Compound & Space group & System & Theory & Remark & Result \\
\hline
interstitial O atom in the vicinity of the a-HfO$_{2}$/a-In$_{2}$O$_{3}$ interface & - & d = 2.9 Å into a-In$_{2}$O$_{3}$ (interface 2), coordination 1 Hf + 2 In for charge +1 and 4 In for charge -2 & r²SCAN & one site in one model; the defect moves or rebonds away from this site; not converged with the cell's size; its depth differs with its charge; the same calculation in HSE06 missed its lab check & effective electron correlation energy, U_eff, of the defect in charge state -1 -0.96 eV \\
bixbyite dysprosium(III) oxide & - & carbon dopant on an oxygen site (C$_{O}$) & HSE06 & an unsure finite-size correction; the host's gap may be too narrow; 4f levels left out & (4+/6+) thermodynamic transition level above the valence band edge 1.37 eV; (4+/6+) thermodynamic transition level below the conduction band edge 4.09 eV \\
reaction Ru(C2H5)Cp(CO)2* → Ru(CH3CH)Cp(CO)2* + H* on Ru(0001) precovered with 10.1 O per nm² & - & slab area 1.59 × 10⁻¹⁴ cm² per cell & harmonic transition-state theory on RPBE//rev-vdW-DF2 & the barrier may be too high, as the path starts above the reactants' lowest state; may be too fast, as any rise to the separated fragments isn't counted; the reactant is unbound in this method, so this means little & log10 k$_{fwd}$ (s⁻¹) at 200 °C -1.9; log10 k$_{fwd}$ (s⁻¹) at 300 °C 0.7; log10 k$_{fwd}$ (s⁻¹) at 400 °C 2.4 \\
free-standing wurtzite (P6_3mc) GaN(0001) slab with 10 cation layers & - & 2×2 supercell, 3 OH⁻ adsorbed on the positive surface and as many H⁺ on the negative surface per 35 Å² cell & LDA on r2SCAN+rVV10 geometries & not checked against measurements & surface energy σ (mean of both faces, relative to the crystal and free H2O at 0 K) 0.16 J/m^2; energy above the bulk hexagonal wurtzite phase (P63mc) plus free H$_{2}$O at 0 K 17.8 meV per cation \\
amorphous In-Ga-Zn oxide (In:Ga:Zn = 1:1:4) & - & Zn atom (with a share of the trapped electrons; neighbours O at 1.99, 1.99 and 2.10 Å; nearest metal In at 2.63 Å; 2.35 Å from the defect) at interstitial H (charge -1; as a hydroxyl; nearest metals Zn at 2.3 Å, Zn at 2.7 Å, Zn at 2.7 Å, Ga at 2.8 Å and In at 2.8 Å) & r²SCAN & a learned potential made the glass; metals trap two of the electrons, and in HSE06 such forms are almost never as stable as charge +1; includes a lasting rearrangement of the glass & number of s electrons gained within the atom's sphere on introducing the defect 0.09 \\
zinc-blende gallium(III) arsenide & - & iron interstitial defect (Fe$_{i}$), lowest formation energy configuration for each q & r²SCAN & - & lowest of the three principal elastic dipole components, charge +1, Fermi level pinned to the VBM (positive = lattice dilation) 3.5 eV; median eigenvalue of P$_{ij}$ for q = +1 and E$_{F}$ = E$_{v}$ (positive = lattice expansion) 3.5 eV; most positive principal value of the elastic dipole tensor for charge state +1, Fermi level pinned at the VBM (positive for an expansive defect) 5.0 eV \\
wurtzite indium(III) nitride & P6$_{3}$mc & manganese interstitial defect (Mn$_{i}$) & r2SCAN with HSE06 band edges & a lower state may be missing; a further charge may be stable; this method missed its lab check & lowest stable defect charge state 1 e \\
aqueous cleavage of the Si-N bond of SiCl(OH)2-NHSiH3 (a cluster model of nitride with leftover Cl) by F⁻ with NH4⁺ & - & associative route in 1 M pre-associated etchant with 3 extra explicit solvent waters & PBE0-D3(BJ)/SMD//B3LYP-D4 & this method missed its lab check & ΔG$_{RC}$ relative to isolated reactants (T = 25 °C) 1.7 kJ/mol; Gibbs free energy of the first transition state (Si-F bond formation) relative to the separated reactants at 25 °C 33.2 kJ/mol; G$_{rel}$ of the 1st intermediate (adduct, T = 25 °C, referenced to separated reactants) -8.9 kJ/mol; relative Gibbs energy of TS2 (hydrogen transfer, 25 °C, separated reactants as zero) 46.8 kJ/mol; relative free energy at 25 °C of the adduct formed as the second intermediate, with the sum of the isolated reactants set to zero 14.1 kJ/mol; Gibbs energy ΔG of transition state 3 (hydrogen transfer step) with respect to infinitely separated reactants at 25 °C 18.2 kJ/mol \\
SiCl$_{3}$ adsorbed on Si-terminated IrSi(011) (axes b < a < c) with 10.2 P per nm² adsorbed beforehand & - & slab area 1.57 × 10⁻¹⁴ cm² per cell & rev-vdW-DF2 & the surface itself rearranges; an adsorbed state may be short-lived & smallest bond length between Si of the adsorbate and P of the surface 2.27 Å; longest Cl–Si bond in the adsorbed species 2.07 Å \\
germanium-I & - & complex formed by a substitutional aluminum impurity and a hydrogen interstitial defect (Al$_{Ge}$–H$_{i}$), at the measured lattice, charge 0, Cs symmetry, local vibrational mode: the highest of 5, an asymmetric Ge-H-Al stretch & PBEsol & the cell may be too small; rough, as the stretch pulls hard on its neighbours & ω$_{harm}$ (64-site cell, 1 k-point) 1816 cm^-1 \\
amorphous In-Ga oxide (In:Ga = 3:1) & - & O atom (bonded to 3 In; 2.53 Å from the defect) at an O vacancy holding two H (charge 0; as two H on metals; the missing O was bonded to 2 In and 2 Ga; nearest metals Ga at 1.8 Å, In at 2.3 Å, Ga at 2.5 Å, In at 2.6 Å and Ga at 3.5 Å) & r²SCAN & such values missed their lab check; a learned potential made the glass & ¹⁷O QCC (C_Q) 4.89 MHz; asymmetry η$_{Q}$ of the quadrupole coupling tensor 0.50 \\
hydroxylated monoclinic HfO2(-111), with 2.3 terminal OH and 2.3 bridging OH per nm² & - & band of the bend of OH bonded to two Hf (mixed with the bend of CH bonded to two C and Ru; the 2nd highest in wavenumber of 4 such; one mode per cell) at the reacting site after the step O-H* + RuCp2 → O-Ru(C5H5)* + CpH, 1.3 nm² cell & r2SCAN+rVV10 & the product may have lower forms & portion of the band attributable to the stated motion 75 % \\
bare (0001) β-Si$_{3}$N$_{4}$ & - & C atom (in C2H5Ga; bonded to 3 H and C) of reacted GaEt3 (split into C2H5Ga (on N) and 2 × C2H5 (on Si)), coverage 0.67 × 10¹⁴ cm⁻² & r2SCAN ΔSCF on r2SCAN+rVV10 geometries & its lab check passed, but had no case like this; the surface is metastable, as it has a lower form; other products may be lower & E$_{B}$(C 1s) (adsorbate-free surface E$_{vac}$ = 0, calibrated to one experimental line) 291.26 eV \\
sodium segregated at the Mo(001)∥TiN(001) coincidence interface & - & solute coverage 1 atom per 0.79 nm², 8:9 coincidence cell, 45° rotation, TiN strained -0.7% and -0.7% & r²SCAN & this method missed its lab check; an idealized interface, with no sites tried inside the TiN & Rice-Wang strengthening energy per solute atom (positive = strengthening, negative = embrittling), solute remaining on the Mo surface -2.33 eV; W$_{sep}$(segregated) − W$_{sep}$(clean), solute on the Mo free surface -0.47 J/m^2 \\
amorphous In-Ga oxide (In:Ga = 1:5) & - & Ga atom (bonded to 4 O at 1.81 to 1.88 Å) (the lower in coupling of 2 such), defect-free, quenched sample 6 & r2SCAN with semicore states & such values missed their lab check; a learned potential made the glass; the sign means little, as η is near 1 & quadrupole interaction constant C_Q of the ⁷¹Ga nucleus -12.9 MHz \\
Si-rich a-SiN:H with 13 at.% H (Si$_{52}$N$_{56}$H$_{16}$ model) & - & reaction Si-H + H2 → Si-H + H2 of one molecule with one Si-H bond, one typical site, r(Si–H) = 1.48 Å, CN of attacked Si = 1 H + 3 N, CN of leaving H = 1 Si & rev-vdW-DF2 on r2SCAN+rVV10 geometries & the same calculation in r2SCAN+rVV10 missed its lab check on reaction energies; the glass is a bond-switching model; an exchange, so it measures only a rearrangement of the glass & overall reaction energy from the separated molecule and glass to the reacted glass and gaseous by-product (negative if exothermic) 0.00 eV \\
non-crystalline In-Ga oxide of metal composition In:Ga = 2:1 & - & O atom (bonded to 3 In and 1 Ga; 3.43 Å from the defect) at an O vacancy holding one H (charge +1; as H on metal; the missing O was bonded to 4 In; nearest metals In at 2.2 Å, In at 2.2 Å, In at 2.5 Å, In at 2.6 Å and Ga at 3.6 Å) & r²SCAN & not checked against measurements; a learned potential made the glass; without the cell's charged background, about 0.2 eV higher per unit of positive charge; with the core hole its sign may differ & initial-state O 1s core-level binding energy shift relative to the O average in the defect-free film -0.18 eV; initial-state O 1s core-level binding energy shift relative to the same atom in the defect-free structure 0.03 eV \\
C$_{2}$H$_{2}$ adsorbed on silicon-terminated ZrSi$_{2}$(021) (lattice axes c < a < b) & - & - & r2SCAN+rVV10//rev-vdW-DF2 & the same calculation in rev-vdW-DF2 missed its lab check & adsorption energy ΔE$_{ads}$ (exothermic negative) -2.76 eV; formation energy referenced to gas-phase CH$_{4}$ and H$_{2}$ 2.15 eV \\
Si$_{0.75}$Ge$_{0.25}$(001)-(2×1) with H background coverage around the reaction site & - & reaction Ge2H6(g) → GeH3* + GeH3* (dissociative adsorption) at the two atoms of one dimer (bare Si and bare Si), slab model with a 2.41 nm² lateral cell & transition-state theory on RPBE//r2SCAN+rVV10 & r2SCAN+rVV10 missed its lab check on barriers; a lower path may exist; a structure isn't fully relaxed; one random arrangement of the alloy & log10(rate/s⁻¹) per free site from the gas at 1 Torr, 400 °C -6.0; log10(rate/s⁻¹) per free site from the gas at 1 Torr, 600 °C -4.0; log10(rate/s⁻¹) per free site from the gas at 1 Torr, 800 °C -2.7; log10(rate/s⁻¹) per free site from the gas at 1 Torr, 1000 °C -1.8 \\
I elimination from adsorbed cyclo[CH(SiI$_{2}$)CHCHCHCH] to cyclo[CH(SiI)CHCHCHCH]* and I* on the tetragonal MoSi$_{2}$(110) surface terminated by both Mo and Si & - & - & rev-vdW-DF2 & this method missed its lab check; the saddle has no imaginary mode on a rigid slab & intrinsic activation energy of the surface step, from the adsorbed reactant 0.48 eV \\
carbon & Fd$\bar{3}$m & substitutional chlorine impurity (Cl$_{C}$), M$_{tot}$ = 1 μ_B at q = +2, M$_{tot}$ = 2 μ_B at q = +1 & DD-r2SCAN & the spin is unsure; such values missed their lab check & E$_{rel}$ (q = +2, from the q = +1 geometry) 0.58 eV; mean number of phonons emitted (Huang–Rhys factor) on relaxing in charge state +2 from the charge +1 geometry 7.1; effective phonon frequency ħΩ for charge state +2 in the +2/+1 configuration coordinate diagram 81 meV; E$_{rel}$ (q = +1, from the q = +2 geometry) 0.74 eV; mean number of phonons emitted (Huang–Rhys factor) on relaxing in charge state +1 from the charge +2 geometry 9.7; effective phonon frequency ħΩ for charge state +1 in the +2/+1 configuration coordinate diagram 77 meV \\
amorphous In-Ga-Zn oxide (In:Ga:Zn = 1:3:2) & - & O atom (bonded to 3 Ga; 3.63 Å from the defect) at interstitial H (charge +1; as a hydroxyl; nearest metals Ga at 2.4 Å, Zn at 2.6 Å, In at 3.0 Å, Ga at 3.1 Å and Zn at 3.3 Å) & r²SCAN & not checked against measurements; a learned potential made the glass; without the cell's charged background, about 0.2 eV higher per unit of positive charge; with the core hole its sign may differ & initial-state O 1s core-level binding energy shift relative to the O average in the defect-free film 0.40 eV; initial-state O 1s core-level binding energy shift relative to the same atom in the defect-free structure 0.07 eV \\
amorphous InGaZnO$_{4}$ with a low mass density of 5.53 g cm⁻³ & - & H atom (neighbours Zn at 1.75 Å (which has 3 O), Zn at 1.77 Å (3 O); nearest O at 2.56 and 2.71 Å) at an O vacancy with one H 2.1 Å away (charge 0; as H on metal; the missing O was bonded to 2 In and 1 Zn; the metals nearest to the vacant site are In at 2.1 Å, In at 2.1 Å, Zn at 2.4 Å, Zn at 3.6 Å and Zn at 3.6 Å) & LAK on r2SCAN geometries & a learned potential made the glass; the structure isn't a minimum in HSE06; it may ionize in a larger cell; this form is never the stable one in HSE06 & local s spin magnetization inside the PAW sphere 0.017 electrons \\
diffusion of the pair of substitutional Ru and a vacancy on Ni sites along the (110) twin boundary in MnP-type NiSi & - & - & PBEsol & not checked against measurements & activation energy for migration along [001] 2.39 eV; activation energy for migration along [1$\bar{1}$0] 2.39 eV; migration barrier along the easiest direction, referenced to bulk -0.42 eV; migration barrier in the easiest direction minus the bulk's, plus the segregation energy -0.95 eV \\
non-crystalline In-Zn oxide of metal composition In:Zn = 1:5 & - & O atom (bonded to 2 In and 2 Zn; 2.84 Å from the defect) at two interstitial H from a split H2 (charge 0; as one H on metal and a hydroxyl; the metals nearest to either H are Zn at 1.6 Å, Zn at 2.4 Å, Zn at 2.5 Å, In at 2.6 Å and In at 2.7 Å) & LAK on r2SCAN geometries & such values missed their lab check; a learned potential made the glass; includes a lasting rearrangement of the glass & ¹⁷O QCC (C_Q) 3.69 MHz \\
aqueous Si-Ge scission with F⁻ as the etching species (SiH$_{2}$(GeH$_{3}$)-GeH$_{3}$ cluster for SiGe) & - & explicit solvation by 4 further H2O, 1 mol dm⁻³ etchant, by an associative mechanism & PBE0-D3(BJ)/SMD//B3LYP-D4 & this method missed its lab check & Gibbs free energy change from the separated reactants to the product complex at 25 °C 4.3 kJ/mol \\
TaAl3 & I4/mmm & D022 structure, under a constant hydrostatic pressure of 8 GPa, in shear on (001) along [010], other stresses relaxed, stress and strain counted from the hydrostatic state & r²SCAN & past the first instability in r2SCAN & ρv² of the slowest elastic wave under 24.5% shear strain 12.2 GPa \\
perovskite-phase BaTiO$_{3}$ with Ca occupying 2 of the Ba sites and Hf occupying 2 of the Ti sites in 8 formula units & - & one SQS realization, zero-stress geometry, s.g. Cm & r2SCAN+rVV10 & not checked against measurements & average Ca bond length 2.578 Å; d$_{min}$ of Ca bonds 2.411 Å; ECN of Ca 7.5; max. Ca displacement from ideal site 0.51 Å; average Ba bond length 2.855 Å; d$_{min}$ of Ba bonds 2.780 Å \\
Si(110) with adsorbed H covering the rest of the surface & - & loss peak (mostly the Si-H stretch of SiH bonded to three Si) in the infrared difference spectrum (after less before, reacting groups only, field normal to the surface, 20 cm-1 line width) of the step SiH2Cl2(g) → SiH2Cl* + Cl* (at two bonded surface atoms (bare Si and bare Ge)), computational cell 1.3 nm² in area & r2SCAN+rVV10 & not checked against measurements; the product may have lower forms & lost infrared intensity, normalised to one cell and quoted for a single line of matching height 27 km/mol \\
gas-phase formation of RuO(CH$_{3}$)$_{3}$F and Al(CH$_{3}$)$_{2}$F from RuO(CH$_{3}$)$_{2}$F$_{2}$ and Al(CH$_{3}$)$_{3}$ via ligand exchange & - & - & ωB97M-V//ωB97X-D3(BJ) & not checked against measurements & heat of reaction ΔH at 298 K -165.2 kJ/mol; ΔG$_{rxn}$ (100 °C, 1 bar) -167.8 kJ/mol; ΔG$_{rxn}$ (200 °C, 1 bar) -168.6 kJ/mol; ΔG$_{rxn}$ (300 °C, 1 bar) -169.2 kJ/mol; ΔG$_{rxn}$ (400 °C, 1 bar) -169.9 kJ/mol \\
Ta2AlC & P63/mmc & Li migration by the vacancy mechanism, on Al's site, paired with a vacancy of Al & r²SCAN & - & magnetic moment of Li at the transition state 0 μ_B; defect relaxation volume in the saddle-point configuration 2.3 Å^3; shortest Li-Al interatomic distance at the saddle point 2.46 Å; shortest Li-Ta interatomic distance at the saddle point 2.64 Å \\
the aqueous cleavage of the Si-N bond of Si(NH2)(OH)2-NHSiH3 (a cluster model of silicon nitride) by water (helped by H3PO4) & - & 3 further explicit waters, etchant at 1 mol/L, associative path & ωB97M-V/SMD//B3LYP-D4 & this method missed its lab check; the change with temperature is unreliable; another of the molecules may react from a side branch more easily; ωB97M-V's Si-N barriers are far below those from measured etch rates & Gibbs free energy barrier at 80 °C (largest rise from the reactants or any preceding minimum) 29.9 kJ/mol; log10 of the Eyring rate constant per bond (s⁻¹) at 80 °C and 1 M etchant 8.4; Gibbs free energy barrier at 160 °C (largest rise from the reactants or any preceding minimum) 43.5 kJ/mol \\